Simulation summary

monoanion [TiCl3(OH)(H2O)2]⁻ in water solution, octahedral, one unpaired electron / ωB97M-V/SMD//B3LYP-D4 with no outer waters / intrinsic atomic orbital charge on Ti 1.16 e / mean intrinsic atomic orbital charge per Cl ligand -0.67 e / mean intrinsic atomic orbital charge per water ligand 0.14 e / intrinsic atomic orbital charge on the hydroxide ligand -0.43 e / intrinsic atomic orbital charge on the most positive H 0.428 e / spin population on Ti 0.97
monoanion [Ti(C2O4)2(OH)(H2O)]⁻ in water solution, distorted octahedral, singlet, ligand bound by 4 carboxyl O; ligand, in any protonation state: oxalate / ωB97M-V/SMD//B3LYP-D4 with no outer waters / intrinsic atomic orbital charge on Ti 1.52 e / mean intrinsic atomic orbital charge per oxalate ligand -1.24 e / intrinsic atomic orbital charge on the hydroxide ligand -0.26 e / intrinsic atomic orbital charge on the water ligand 0.22 e / intrinsic atomic orbital charge on the most positive H 0.450 e